Within r2SCAN with HSE06 band edges, the O self-interstitial in alpha-quartz-type gallium(III) arsenate (P3_121) is found to have a no. of unpaired e⁻ (charge +1) of 1. A Ni-on-Bi substitution in Bi2O2(SO4) (C2/c) was studied in r2SCAN with HSE06 band edges, where its no. of unpaired e⁻ (charge +3) equals 2. Within r2SCAN with HSE06 band edges, a missing Sn atom in scrutinyite-type tin(IV) oxide is found to have a no. of unpaired e⁻ (charge +4) of 0.00 and a no. of unpaired e⁻ (charge +3) of 1. Within r2SCAN with HSE06 band edges, the Bi self-interstitial in Bi2Mo3O12 (dibismuth trimolybdenum dodecaoxide) (P2_1/c) (remark: further charges may be stable) is found to have a no. of unpaired e⁻ (charge +1) of 2.